First-principles data

MnAl2O4 spinel in Fd-3m by PBEsol -> largest spin moment on one atom 3.817 μB; vs measured: ordered moment = 3.58 μB (spinel, for Mn, 4.2 K, tetrahedral site, inversion 0.042, not corrected for inversion, neutron diffraction)